DFT results

1. C₂₂H₂₅Br₂NO₂S₂Ge (space group P1̄): r2SCAN+D3(BJ) computed lowest direct bandgap 1.873 eV